Computed values

We ran r²SCAN on hexagonal ZrPtGa (No. 190) and found that its permittivity at 633 nm (ε1) is 13 and its permittivity at 633 nm (ε2) is 27.